First-principles data

## hafnium nitride in Fm-3m, solute Ga atoms, Δμ_i ≤ 0 and vacancy E_f ≥ 0 as the only bounds on the rich limits, no limits from other compounds
RPBE on r2SCAN geometries results
remark: not checked against measurements; this route is in doubt
activation energy for interstitial diffusion at equilibrium under Hf-rich conditions, referenced to the most stable site: 7.90 eV
activation energy for interstitial diffusion at equilibrium under N-rich conditions, referenced to the most stable site: 8.49 eV

## rhodium silicide in Pnma, solute Ir atoms, Δμ_i ≤ 0 and vacancy E_f ≥ 0 as the only bounds on the rich limits, no limits from other compounds
PBEsol on r2SCAN geometries results
remark: not checked against measurements
activation energy for interstitial diffusion at equilibrium under Rh-rich conditions, referenced to the most stable site: 4.06 eV
activation energy for interstitial diffusion at equilibrium under Si-rich conditions, referenced to the most stable site: 5.83 eV

## hafnium diboride in P6/mmm, solute Re atoms, Δμ_i ≤ 0 and vacancy E_f ≥ 0 as the only bounds on the rich limits, no limits from other compounds
RPBE on r2SCAN geometries results
remark: not checked against measurements; may not be converged with the cell's size; this route is in doubt
activation energy for interstitial diffusion at equilibrium under Hf-rich conditions, referenced to the most stable site: 10.39 eV
activation energy for interstitial diffusion at equilibrium under B-rich conditions, referenced to the most stable site: 13.32 eV

## hafnium carbide in Fm-3m, solute Zn atoms, Δμ_i ≤ 0 and vacancy E_f ≥ 0 as the only bounds on the rich limits, no limits from other compounds
optB86b-vdW on r2SCAN geometries results
remark: not checked against measurements
activation energy for interstitial diffusion at equilibrium under Hf-rich conditions, referenced to the most stable site: 5.81 eV
activation energy for interstitial diffusion at equilibrium under C-rich conditions, referenced to the most stable site: 4.39 eV